First-principles data

Within hybrid DFT (HSE06), Cs2H2SSe (Pm) is found to have a volume per atom of 33.6 Å^3/atom.
LiCa<sub>2</sub>Mg<sub>3</sub>Au<sub>6</sub> (Cmmm) was studied in HSE03, where its volume per atom equals 19.9 Å^3/atom.
Within DFT (PBEsol), BaLaCuS<sub>2</sub>Se (Cmcm) is found to have a volume per atom of 25.6 Å^3/atom.
Within AM05, ZrVAg (P4/nmm) (at 7.5 GPa) is found to have a volume per atom of 16.3 Å^3/atom.